Formula	Space group	System	Method	Result
SnPb2SiGe4	Amm2	-	DFT-r2SCAN	longest Sn bond length in the first coordination shell 2.664 Å
Pb2SnS2Te	#71	(001) in-plane biaxial strain of -4.5%	DFT-PBEsol	longest Sn bond length in the first coordination shell 2.888 Å; strain along the (001) plane normal 4.064 %